| Compound | Space group | Case | Theory | e²qQ/h for ¹¹B [MHz] | Electric field gradient asymmetry parameter | Voronoi atomic spin population ρ [electrons] | s-orbital spin population in the atom's PAW sphere [electrons] | Spin-up minus spin-down p occupation in the atom's PAW sphere [electrons] |
|---|---|---|---|---|---|---|---|---|
| h-BN | P63/mmc | B on N's site next to O on N's site, at the measured lattice, charge 0, spin 1/2, about C1 symmetry, nucleus: B with 2 N at 1.44 to 1.46 Å and 1 B at 1.57 Å, 1.57 Å from the atom with the most spin | hybrid DFT (HSE06) | 4.48 | 0.60 | 0.080 | -0.001 | 0.026 |